DFT results

Within DFT (r2SCAN), ZrPd9In2 (space group P4/mmm, tetragonal) is found to have a per-atom electron population of the occupied Zr(4d) states of 2.8, a barycentre of the filled part of the Zr 4d band referenced to the Fermi energy of -2.98 eV, a per-atom electron population of the occupied Pd(4d) states of 9.3, a barycentre of the filled part of the Pd 4d band referenced to the Fermi energy of -2.63 eV, a per-atom electron population of the occupied In(5s) states of 1.2 and a barycentre of the filled part of the In 5s band referenced to the Fermi energy of -5.71 eV.

Ti2O3 (space group Cc) was studied in hybrid DFT (HSE06), where its calculated smallest direct band-gap energy E_g,dir equals 2.04 eV.

YPd4AuAl2 (space group I4/mmm, tetragonal) was studied in DFT (r2SCAN), where its total DOS at the Fermi energy calculated with SOC equals 0.22 per eV per atom.

FrPO2N2H4 (space group P4_32_12, tetragonal) was studied in DFT (r2SCAN), where its calculated smallest direct band-gap energy E_g,dir equals 5.03 eV, its bandgap calculated with spin–orbit coupling (SOC) equals 5.04 eV and its calculated direct gap E_g,dir with spin-orbit coupling included equals 5.04 eV.

Within r2SCAN+rVV10, C12H20Cl8N2Ni3O2 (space group P-1, triclinic) is found to have an energy above the hull (EAH) of 107 meV per atom, an atomisation energy per atom of 4.31 eV atom⁻¹ and a density of 2.08 g cm⁻³.

Within r2SCAN shifted to the HSE06 gap, CdSeO3 (cadmium selenite) (space group P2_1/c, monoclinic) is found to have a zero-frequency electronic refractive index of 1.84, an ε_inf of 3.38, a RI at 589 nm of 1.87, a long-wavelength birefringence of 0.083, a birefringence at 589 nm of 0.089 and an Abbe number of 35.

LaMnCoC2 (space group I-4m2, tetragonal) was studied in DFT (r2SCAN), where its resistivity × MFP, worst axis equals 45.1 ×10⁻¹⁶ Ω m².

C18H28N4O2S2Si (space group P-1, triclinic) was studied in r2SCAN+rVV10, where its elastic stiffness constant C11 equals 17.4 GPa, its elastic stiffness constant C12 equals 9.0 GPa, its elastic stiffness constant C13 equals 9.5 GPa, its elastic stiffness constant C22 equals 15.5 GPa, its elastic stiffness constant C23 equals 9.7 GPa and its elastic stiffness constant C33 equals 15.8 GPa.

Within DFT (r2SCAN), CuAu6Al2 (space group Fmmm, orthorhombic) is found to have an interband ε_2 averaged over 800–2500 nm of 29.

Within DFT (r2SCAN), Sr3Ga5 (space group Cmcm, orthorhombic) is found to have a CIELAB lightness L* of 79, an a* of 0.00, a CIELAB yellow-blue coordinate b* of -6 and a CIELAB chroma C* of 6.

TiPd3Zn (space group C2/c, monoclinic) was studied in DFT (r2SCAN), where its absorption cross section per unit volume of a small sphere in water from 400 to 700 nm equals 12 μm²/μm³ and its absorption cross section per unit volume of a small sphere in water from 700 to 1350 nm equals 4.4 μm²/μm³.

Within r2SCAN shifted to the HSE06 gap, Eu2YTaO6 (space group P2_1/c, monoclinic) is found to have an index of refraction for 589 nm light polarized perpendicular to the bc-plane of 2.63, a n (E ∥ c, λ = 589 nm) of 2.79 and a refractive index n_b at 589 nm of 2.85.

Within DFT (r2SCAN), V3Si2 (space group P4/mbm, tetragonal) is found to have a plasma frequency ω_p of 2.55 eV, a root-mean-square Fermi velocity of 2.37 ×10⁵ m/s, a figure of merit ρ_0λ of 19.6 ×10⁻¹⁶ Ω m² and a current spin polarisation P of 34 %.

Within DFT (r2SCAN), BeO (beryllium oxide) (space group I4/m, tetragonal) is found to have a conduction-band density-of-states effective mass of 0.63 m_0, a N_c at 300 K of 1.2e+19 cm^-3, an energy separation to the next conduction band of 3.22 eV, an effective mass of holes of 1.7 m_0, a hole DOS effective mass of 2.3 m_0 and a valence-band effective DOS at 300 K of 8.7e+19 cm^-3.

La2MnPt3Ge4 (space group P-4m2, tetragonal) was studied in DFT (r2SCAN), where its plasma frequency ω_p equals 3.62 eV, its root-mean-square Fermi velocity equals 4.94 ×10⁵ m/s, its figure of merit ρ_0λ equals 19.9 ×10⁻¹⁶ Ω m², its minimum unscreened plasma frequency equals 0.99 eV, its maximum plasma frequency equals 4.38 eV and its product of resistivity and electron mean free path along the most favourable axis equals 13.8 ×10⁻¹⁶ Ω m².

Within DFT (r2SCAN), Zr2Cu2Al3 (space group Cmcm, orthorhombic) is found to have a distance between the nearest copper and aluminum atoms of 2.41 Å, a distance between the nearest zirconium and copper atoms of 2.84 Å and a distance between the nearest zirconium and aluminum atoms of 2.89 Å.

Within DFT (r2SCAN), Zr2Ru5B2Sb (space group P4/mbm, tetragonal) is found to have a plasma frequency ω_p of 2.60 eV, a root-mean-square Fermi velocity of 3.37 ×10⁵ m/s, a figure of merit ρ_0λ of 27.5 ×10⁻¹⁶ Ω m², a minimum unscreened plasma frequency of 1.72 eV, a maximum plasma frequency of 3.78 eV and a product of resistivity and electron mean free path along the most favourable axis of 14.6 ×10⁻¹⁶ Ω m².

Within DFT (r2SCAN), Ni4AuS8 (space group F-43m, cubic) is found to have a reflectance at 450 nm of 42 %, a reflectance at 550 nm of 48 %, a reflectance at 633 nm of 51 % and a reflectance at 650 nm of 51 %.

TlO(OH) (space group Pmn21) was studied in r2SCAN shifted to the HSE06 gap, where its calculated absorption threshold measured from the band-gap energy equals 0.02 eV, its direct absorption edge (α = 10 μm⁻¹) equals 2.72 eV, its α_dir(589 nm) equals 5.2 per μm and its ideal PCE at 0.5 μm absorber thickness (direct transitions only) equals 31.2 %.

RbMo3Se3 (space group P6_3/m, hexagonal) was studied in DFT (r2SCAN), where its per-atom electron population of the occupied Rb(4p) states equals 6.0, its barycentre of the filled part of the Rb 4p band referenced to the Fermi energy equals -12.37 eV, its per-atom electron population of the occupied Mo(4d) states equals 5.1, its barycentre of the filled part of the Mo 4d band referenced to the Fermi energy equals -3.30 eV, its per-atom electron population of the occupied Se(4p) states equals 4.6 and its barycentre of the filled part of the Se 4p band referenced to the Fermi energy equals -4.06 eV.

Rh3Ir2Pt (space group P4/mmm) was studied in DFT (r2SCAN), where its resistivity × MFP, worst axis equals 5.82 ×10⁻¹⁶ Ω m².

Within DFT (r2SCAN), α-NaVO3 (space group C2/c) is found to have a hole effective mass perpendicular to the bc plane of 3.2 m_0, an effective mass of holes in the b direction of 6.2 m_0 and an effective hole mass along the crystallographic c axis of 26 m_0.

Within r2SCAN+rVV10, HfTiS6 (space group Pm) is found to have a V_zz(Hf) of 3.75 ×10²¹ V/m², a η of the EFG at Hf of 0.05, a Hf quadrupolar coupling constant C_Q (absolute value) of 306 MHz, a position of the highest-frequency peak in the hafnium NQR spectrum of 65.5 MHz, a V_zz(Ti) of 0.71 ×10²¹ V/m² and a η of the EFG at Ti of 0.86.

Within DFT (r2SCAN), Hf4ZnC2P (space group P-6m2, hexagonal) is found to have a resistivity × MFP, worst axis of 103 ×10⁻¹⁶ Ω m².